Computed values

Q: What does HSE give for the InFe2Hf3(110) surface (space group P4/mmm) (12.9 Å slab)?
A: The work function is 4.39 eV.